We ran optB88-vdW//rev-vdW-DF2 on CuH adsorbed on Al/Cu-terminated θ-CuAl$_2$(101) (remark: the same calculation in rev-vdW-DF2 missed its lab check) and found that its formation energy (against Cu(s) and H2(g)) is -0.06 eV. When the reaction Cu(CH3CN)* + Cl* → Cu vacancy + CuCl(CH3CN)(g) at a top Cu atom (originally bonded to 3 Cl) on (110) CuCl (1.60 nm² cell) is calculated with rev-vdW-DF2//r²SCAN+rVV10 (remark: not checked against measurements; the whole slab distorted, so it may not be the real surface), the desorption energy of the etch product is 1.41 eV. We ran transition-state theory on HSE06-D3(BJ)//r²SCAN+rVV10 on the reaction Ga(C2H5)3(g) → Ga(C2H5)2* + C2H5* (dissociative adsorption) at the two atoms of one dimer (bare As and bare As) on clean AlAs(001)-c(4×4)β (the dimer is the middle one of its block, 1.28 nm² cell) (remark: r2SCAN+rVV10 missed its lab check on barriers) and found that its log10 of the rate constant of crossing the barrier in s⁻¹ (from the adsorbed state, 400 °C) is 2.9, its log10 of the rate constant of crossing the barrier in s⁻¹ (from the adsorbed state, 550 °C) is 4.7 and its log10 of the rate constant of crossing the barrier in s⁻¹ (from the adsorbed state, 700 °C) is 5.9. We ran RPBE on N$_2$H$_4$ on clean Ti(0001) (coverage 0.84 per nm², intact) (remark: the same calculation in r2SCAN+rVV10 missed its lab check; the slab's magnetism is unchecked; at best metastable, as a reacted form is lower in r2SCAN+rVV10) and found that its adsorption energy (negative if bound) is -0.82 eV. When the reaction CH3CH2I* → C2H5* + I* on Ru(0001) precovered with 1.9 (MeCp) per nm² (1.59 nm² cell) is calculated with rev-vdW-DF2 (remark: further bonds break past the saddle), the C-I distance in the transition state (breaking bond) is 2.66 Å, the magnitude of the transition state's imaginary frequency (rigid slab) is 59 cm-1, the net Bader charge on the adsorbate in the transition state is -0.14 e and the zero-point correction to the forward barrier is -0.09 eV. When interstitial Pt in WO3 (P21/c) is calculated with r²SCAN with HSE06 band edges (remark: a lower state may be missing; spin-orbit coupling matters here, and is left out; less sure for a partly filled d or f shell; an unsure finite-size correction; the carriers may be the host's own; a charge may not be stable; the host's gap is unsure), the transition level above valence band (+6/+5) is 0.46 eV, the transition level below conduction band (+6/+5) is 2.65 eV, the transition level above valence band (+5/+4) is 0.51 eV and the transition level below conduction band (+5/+4) is 2.59 eV. We ran HSE06-D3(BJ)//r²SCAN+rVV10 with a ωB97M-V cluster correction on the etch step (*Si)2(*SiCl)SiCl + Cl(g) → (*Si)(*SiCl)SiCl2 + *Si• (Cl• breaking the Si-Si back bond; biaxially strained by +2%) on Si(100) 2×1 with both atoms of every dimer bearing one Cl (1.23 nm² cell) (remark: r2SCAN+rVV10 missed its lab check on barriers; a barrierless path may exist; semilocal DFT tends to lower or remove radicals' barriers; the saddle may be that of another motion) and found that its activation barrier (from the adsorbed state) is 0.05 eV and its reverse barrier is 1.42 eV. We ran r²SCAN molecular dynamics on a recoiling O atom in InGaZnO4 (layered, Ga/Zn-ordered structure, axes b < a < c, bonded to 2 Ga and 2 Zn, 182-atom cell at 0 K, kicked about 3° off the line of one of its bonds, away from that neighbour, 62° from pointing at a bonded neighbour, 102° from the c axis, on a line that passes 1.0 Å from the O atom 4.2 Å ahead) (remark: this method missed its lab check in oxides; may be off, as a trajectory didn't conserve energy well; may depend on the k-points and the cell's size) and found that its threshold displacement energy (for any lasting damage) is 15.0 eV and its threshold displacement energy (for a Frenkel pair, not necessarily of the struck atom) is 15.0 eV. When the band of the Si-O stretch of O bonded to Hf and Si (mixed with the Hf-O stretch of O bonded to Hf and Si; one mode per cell) at the reacting site after the step O-H* + Hf(MeCp)2Me(OMe) → O-Hf(MeCp)Me(OMe)* + MeCpH on Q³ α-cristobalite SiO$_2$(101) surface (4.9 SiOH nm⁻²) (1.6 nm² cell) is calculated with r²SCAN+rVV10 (remark: the product may have lower forms), the mean length of the stretching bonds is 1.598 Å, the Cartesian force constant between the bond's two atoms (along the bond) is 27.6 eV/Å² and the share of the named motion in the band is 69 %. When beryllium-doped wurtzite ZnO (25% of cation sites) ((0001) film at -1% biaxial strain, one quasi-random Zn36Be12O48 cell, uniform polarization reversal through the layered hexagonal structure) is calculated with PBEsol (remark: not checked against measurements), the switching barrier is 257.2 meV per formula unit, the energy of the reversed state relative to the start, with the dopants left in place is -3.0 meV per formula unit and the spontaneous polarization (half the charge switched along c) is 96.8 μC/cm². When an O atom (neighbours Ga at 1.83 Å (which has 4 O), Ga at 1.92 Å (5 O), In at 2.12 Å (6 O); 3.65 Å from the defect) at an O vacancy (charge 0; the missing O was bonded to 1 In and 2 Ga; nearest metals In at 1.2 Å, Ga at 1.6 Å, Ga at 3.2 Å, Ga at 3.3 Å and Ga at 3.4 Å) in a-In–Ga–Zn–O with cation ratio In:Ga:Zn = 1:4:1 is calculated with r²SCAN (remark: not checked against measurements; a learned potential made the glass; includes a lasting rearrangement of the glass; with the core hole its sign may differ), the initial-state O 1s binding-energy shift (relative to its element's mean in the defect-free film) is 0.20 eV and the initial-state O 1s binding-energy shift (relative to the same atom without the defect) is 0.80 eV. We ran optB88-vdW//rev-vdW-DF2 on the reaction AlH(MeCp)* → Al(MeCp)* + H* on Al-terminated D023-ZrAl3(110) (remark: this method puts whole depositions too far uphill) and found that its reaction energy (each species adsorbed separately) is 0.08 eV. We ran PBEsol on HSE06 geometries on Mn$_\text{Si}$ in Si$_2$N$_2$O (Cmc2$_1$) (charge 0, spin 3/2, about C1 symmetry, nucleus: O with 1 Si at 1.62 Å and 1 Mn at 1.77 Å, 1.77 Å from the atom with the most spin) and found that its isotropic ¹⁷O hyperfine coupling a is -3.21 MHz, its axial ¹⁷O hyperfine coupling b (A∥ = a + 2b) is -4.33 MHz, its quadrupole coupling eQVzz/h of ¹⁷O is -3.37 MHz and its net spin on the atom (in its Voronoi cell) is 0.106 electrons. We ran HSE06-D3(BJ)//r²SCAN+rVV10 on the reaction Al* + 3 F* + 2 CH3CN(g) → Al vacancy + AlF3(CH3CN)2(g) at a top Al atom (originally bonded to 3 F and 3 O) on fluorinated α-Al2O3(0001), with 10.2 F per nm² (in a rebuilt form of the surface, 1.37 nm² cell) (remark: not checked against measurements; the surface has many rebuilt forms, and lower ones may exist) and found that its overall reaction energy per atom removed is 2.72 eV. We ran ωB97X-D3(BJ) on the TS of the protolysis Sn(CH$_3$)$_4$(g) + CH$_3$OH(g) → Sn(CH$_3$O)(CH$_3$)$_3$(g) + CH$_4$(g) (singlet path) and found that its magnitude of the imaginary frequency is 1236 cm-1 and its total Hirshfeld charge on the first reactant's atoms is 0.05 e. We ran r²SCAN+rVV10 on a neutral S atom on Si's site in clean 2×1 Si(001) with all top-layer sites occupied by phosphorus (2.36 nm² cell) (remark: this method missed its lab check; includes a rearrangement of the surface; may include the trapping of the dopant's carrier) and found that its segregation energy from the ninth atomic layer to the second atomic layer (negative if favourable) is -0.71 eV and its segregation energy from the ninth atomic layer to the third atomic layer (between the dimer rows) (negative if favourable) is -0.04 eV. We ran harmonic transition-state theory on rev-vdW-DF2 on the reaction Ir(EtCp)(chd)* → Ir(cyclo[CH2CHCHCHCHCH])(EtCp)* + H* on Ir(111) precovered with 1.2 (EtCp) per nm² (1.61 nm² cell, chd: 1,3-cyclohexadiene) (remark: this method missed its lab check on clean surfaces' barriers; any barrier to entering the layer is left out; may be too fast, as any rise to the separated fragments isn't counted) and found that its log10 of the reaction probability per collision from the gas (300 °C, if the layer doesn't block it) is -1.3. When the bimolecular gas-phase exchange Ga(CH$_3$)$_3$ + BBr$_3$ → Ga(CH$_3$)$_2$Br + BBr$_2$CH$_3$ is calculated with ωB97X-D3(BJ), the Ga-Br distance (new bond in the first product) is 2.31 Å, the Ga-Br Mayer bond order (new bond in the first product) is 1.02, the Hirshfeld charge on the Ga in the first product is 0.50 e, the B-C distance (new bond in the second product) is 1.55 Å, the B-C Mayer bond order (new bond in the second product) is 1.23 and the Hirshfeld charge on the B in the second product is 0.14 e. We ran r²SCAN on HSE06 geometries on the Mg$_\text{Hf}$–Ti$_\text{Hf}$ center in monoclinic HfO$_2$ (P2$_1$/c) (charge -1, spin 1/2, about C1 symmetry, nucleus: O with 3 Hf at 2.05 to 2.19 Å, 2.61 Å from the atom with the most spin) (remark: this charge is never the stable one) and found that its net spin on the atom (in its Voronoi cell) is 0.086 electrons. We ran harmonic transition-state theory on RPBE//rev-vdW-DF2 on the reaction Al(N(CH3)2)2(acac)* → Al(N(CH3)2)2* + acac* on Al/Cu-terminated η2-CuAl(001) (axes b < c < a) (acac: acetylacetonate) (remark: no saddle, and the path may rise further) and found that its log10 of the forward rate constant in s⁻¹ (200 °C) is 2.4, its log10 of the forward rate constant in s⁻¹ (300 °C) is 4.4, its log10 of the forward rate constant in s⁻¹ (400 °C) is 5.8, its log10 of the backward rate constant in s⁻¹ (300 °C, per site at unit coverages) is 0.8 and its log10 of the reaction probability per collision from the gas (300 °C) is -11.5. When a single cobalt adatom on Ta(110) whose surface layer is a quarter Zr is calculated with PBEsol (remark: the same calculation in r2SCAN+rVV10 missed its lab check on metal adatoms; functionals disagree on its spin; the added element's arrangement is assumed), the adsorption energy from the free atom (negative if bound) is -5.712 eV. We ran rev-vdW-DF2 on the band of the bend of SH bonded to Ge (the lower in wavenumber of 2 such; one mode per cell) at the reacting site before the step S-H* + HfCl4 → S-HfCl3* + HCl on 2×1-reconstructed (100) face of germanium with each row consisting of identically oriented SH–Ge–Ge–H dimers (1.3 nm² cell) (remark: not checked against measurements) and found that its infrared intensity (per cell, field normal to the surface) is 0.1 km/mol. When a Hf atom (bonded to 5 O at 1.93 to 2.18 Å; 0.7 Å into the amorphous HfO2 from the SiO2/HfO2 interface nearest the channel's upper face) in a stack of La-doped HfO$_2$/SiO$_2$/Si(001) is calculated with PBEsol ΔSCF on HSE06 geometries (remark: atoms' shifts narrowly missed their lab check; one small model of the interface; a final state kept from drawing electrons into an empty level; the frozen core made Hf's shifts 21% too large in test molecules), the core-level Hf 4f binding-energy shift (relative to the mean line inside the amorphous HfO2) is 0.23 eV, the initial-state part of the Hf 4f shift (relative to the mean line inside the amorphous HfO2) is 0.01 eV and the final-state (screening) part of the Hf 4f shift (relative to the mean line inside the amorphous HfO2) is 0.22 eV. We ran LAK on r²SCAN geometries on an O atom (bonded to 3 Ga; 3.86 Å from the defect) at an O vacancy (charge 0; the missing O was bonded to 2 In and 2 Ga; nearest metals In at 2.0 Å, Ga at 2.0 Å, Ga at 2.4 Å, In at 2.9 Å and In at 3.4 Å) in amorphous In-Ga oxide (In:Ga = 1:1) (remark: such values missed their lab check; a learned potential made the glass) and found that its quadrupole coupling C_Q of ¹⁷O is 4.64 MHz. When Mn_5 cluster on the clean TaC(100) surface (lowest form found, unreacted with the surface) is calculated with PBEsol (remark: the same calculation in r2SCAN+rVV10 missed its lab check), the binding energy per atom against isolated adatoms (positive if bound) is 0.97 eV, the energy to detach one atom as an isolated adatom is 0.86 eV, the binding energy per atom against free atoms (positive if bound) is 3.58 eV and the energy to split into adsorbed clusters of 3 and 2 atoms is 1.75 eV. When an H atom (neighbours Ga at 1.66 Å (which has 3 O), Ga at 1.73 Å (3 O); nearest O at 2.72 and 2.73 Å) at an O vacancy holding one H (charge +1; as H on metal; the missing O was bonded to 3 Ga; nearest metals Ga at 1.6 Å, Ga at 1.9 Å, Ga at 3.0 Å, Ga at 3.2 Å and Ga at 3.6 Å) in amorphous Ga-Zn mixed oxide with a molar Ga-to-Zn ratio of 5:1 is calculated with r²SCAN (remark: such values missed their lab check, which had only other elements; a learned potential made the glass; includes a lasting rearrangement of the glass), the quadrupole coupling C_Q of ²H is 0.096 MHz and the field-gradient asymmetry η is 0.11. When P$_\text{i}$ migration in IrO$_2$ (P4$_2$/mnm) (in the fastest direction, along [001]) is calculated with r²SCAN + harmonic transition-state theory (remark: not checked against measurements; one saddle of the network is mostly a move of host atoms, with an assumed prefactor; most of the impurity would be trapped at vacancies, so a measured diffusivity would be lower; reaching this path from the most stable site may cost more), the log10 of the diffusivity in m²/s (100 °C) is -39.1, the log10 of the diffusivity in m²/s (400 °C) is -24.5, the log10 of the diffusivity in m²/s (800 °C) is -17.7, the activation energy of diffusion (Arrhenius slope at 400 °C) is 2.42 eV and the log10 of the diffusion prefactor D0 in m²/s (400 °C) is -6.4. When CH$_3$OH* → CH$_3$O* + H* on Rh(211) at a MeCp precoverage of 1.7 nm⁻² (1.78 nm² cell) is calculated with RPBE//rev-vdW-DF2 (remark: the layer has a lower arrangement that the search missed), the activation barrier from the adsorbed reactant is 0.72 eV and the reverse activation barrier from the separately adsorbed products is 1.16 eV. When AlH(CH$_3$)$_2$ adsorbed on the Al-terminated Al$_3$Ta(110) surface precovered with 17.2 Al atoms/nm² (1.4 nm² cell) is calculated with optB88-vdW//rev-vdW-DF2 (remark: the same calculation in rev-vdW-DF2 missed its lab check on clean surfaces), the adsorption energy (negative if bound) is -1.21 eV and the change in adsorption energy from the clean surface (positive if weaker) is 0.44 eV. We ran r²SCAN on an H atom (neighbours Ga at 1.62 Å (which has 3 O), Ga at 1.86 Å (3 O); nearest O at 2.53 and 2.63 Å) at an O vacancy holding two H (charge +2; as one H on metal and a hydroxyl; the missing O was bonded to 1 In and 2 Ga; nearest metals Ga at 1.8 Å, Ga at 1.9 Å, In at 2.5 Å, Ga at 3.2 Å and Ga at 3.6 Å) in amorphous In-Ga mixed oxide with a molar In-to-Ga ratio of 1:5 (remark: such values missed their lab check, which had only other elements; a learned potential made the glass) and found that its quadrupole coupling C_Q of ²H is 0.075 MHz and its field-gradient asymmetry η is 0.25. We ran LDA on a bilayer of BiTeCl (Te-Bi-Cl from the bottom) in AbC AcB stacking (sites lettered from the bottom, anions in capitals) (remark: not checked against measurements) and found that its interlayer spacing between the facing atomic planes is 2.867 Å, its electrostatic potential step (vacuum above minus below) is -1696.5 mV, its interlayer shear mode of rigid layers is 13.2 cm-1 and its interlayer breathing mode of rigid layers is 24.7 cm-1. When the reaction SiI3OCH(CH3)2* → CH3CH(CH3)O* + SiI3* on Si-terminated C49-TiSi2(021) (axes a < c < b) is calculated with rev-vdW-DF2 (remark: not checked against measurements; the surface itself rearranges; an adsorbate has partly split), the reaction energy (each species adsorbed separately) is -1.49 eV.